First-principles data

According to r2SCAN+U+rVV10, C₆H₁₂CaMnO₁₂ (C2/c) has a Mn quadrupolar coupling constant C_Q (absolute value) of 23.2 MHz and a highest ν_NQR(Mn) of 6.29 MHz.
According to r2SCAN+U, C1 Li2 O7 P1 V1 (P2₁) has a m_e* along b of 4.9 m₀.
According to DFT (r2SCAN), Ag1 Mg2 Pd9 (P4/mmm) has an ε_2^inter(3 eV) of 9.3 and an ε_2^inter(5 eV) of 4.6.
According to DFT (r2SCAN), Fe1 Ir6 Ni1 (P4/mmm) has a formation energy of 0.01 eV per atom.
According to r2SCAN+rVV10, UIBr2 (Cmcm) has an atomic volume of 32.4 A^3/atom.
At the DFT (r2SCAN) level, Ca1 Ge3 Rh6 Sb1 (P6̄m2) shows a real part of the dielectric constant at a wavelength of 633 nm of -1.1 and an imaginary part of the dielectric constant at a wavelength of 633 nm of 22.
At the DFT (r2SCAN) level, Hf1 Sc1 Zn4 (Pmmm) shows a ħω_p of 4.70 eV, a root-mean-square Fermi velocity of 4.73 ×10⁵ m/s, a product of resistivity and mean free path of 11.3 ×10⁻¹⁶ Ω m², a smallest principal plasma frequency of 3.93 eV, a largest principal value of ω_p of 5.90 eV and a resistivity–mean free path product along the best axis of 7.52 ×10⁻¹⁶ Ω m².
At the DFT (r2SCAN) level, In2 Ir2 Ni1 Zn1 Zr3 (Amm2) shows a ħω_p of 2.76 eV, a root-mean-square Fermi velocity of 2.87 ×10⁵ m/s, a product of resistivity and mean free path of 20.6 ×10⁻¹⁶ Ω m², a smallest principal plasma frequency of 1.77 eV, a largest principal value of ω_p of 3.96 eV and a resistivity–mean free path product along the best axis of 10.8 ×10⁻¹⁶ Ω m².
At the r2SCAN+U level, Mg2ScWO6 (P1) shows a hole mass along an axis tilted 10° from [111̄] of 3.9 m₀ and a hole mass along an axis tilted 25° from [11̄1̄] of 9.1 m₀.
At the hybrid DFT (HSE06) level, Bi1 S6 Sn3 (P2₁/m) shows a computed band-gap energy of 0.00 eV.
At the hybrid DFT (HSE06) level, O7 Sc3 W1 (C222₁) shows a highest W on-site moment magnitude within atom-centered spheres of 0.39 μ_B.
According to DFT (r2SCAN), O8 P2 Rb3 Sr1 (C2/m) has a number of electrons in occupied 4p states per Rb atom of 6.0, an occupied Rb 4p band center relative to the valence band maximum of -8.85 eV, a number of electrons in occupied 3p states per P atom of 1.0, an occupied P 3p band center relative to the valence band maximum of -4.46 eV, a number of electrons in occupied 2p states per O atom of 5.1 and an occupied O 2p band center relative to the valence band maximum of -2.27 eV.